a-InGaZnO4 (cooling rate 270 K/ps), O atom (bonded to 1 In, 1 Ga and 2 Zn; to 2 In and 2 Zn without the defect; 1.84 Å from the defect) at an O vacancy holding one H (charge +1; as H on metal; the missing O was bonded to 1 In, 1 Ga and 2 Zn; nearest metals Ga at 1.9 Å, In at 2.2 Å, Zn at 2.3 Å, Zn at 2.5 Å and Zn at 3.6 Å)
functional: LAK on r2SCAN geometries
remark: such values missed their lab check; a learned potential made the glass; includes a lasting rearrangement of the glass; the sign means little, as η is near 1
quadrupole coupling C_Q of ¹⁷O: 2.44 MHz

amorphous SiO2 with a surface OH concentration of 4.1 × 10¹⁴ cm⁻², etch step (*O)3SiF + HF(g) → (*O)2SiF2 + *OH (HF breaking the Si-O back bond), four-coordinate silicon site, initial bond distances 1.58 Å to fluorine and 1.60, 1.61 and 1.63 Å to oxygen, 1.45 nm² cell
functional: transition-state theory on r2SCAN+rVV10
remark: this method missed its lab check on barriers; one patch of a glass that a learned potential made; one site of one small amorphous model; the reference surface relaxed to a lower form; the surface is metastable, as it has a lower form
log10 of the rate of crossing the barrier in s⁻¹ (from the gas at 1 Torr, per free site, 25 °C): -9.8
log10 of the rate of crossing the barrier in s⁻¹ (from the gas at 1 Torr, per free site, 250 °C): -4.6
log10 of the rate of crossing the barrier in s⁻¹ (from the gas at 1 Torr, per free site, 600 °C): -1.7
log10 of the rate constant of crossing the barrier in s⁻¹ (from the adsorbed state, 25 °C): -7.3
log10 of the rate constant of crossing the barrier in s⁻¹ (from the adsorbed state, 250 °C): 1.1
log10 of the rate constant of crossing the barrier in s⁻¹ (from the adsorbed state, 600 °C): 5.6